{"formula": "CoH(PF3)3 adsorbed on the Co/Si-terminated CoSi(100) surface", "xc": "optB88-vdW//rev-vdW-DF2", "remark": "the same calculation in rev-vdW-DF2 missed its lab check", "formation energy (against Co(s), HF(g), PH3(g) and H2(g)) [eV]": -8.19}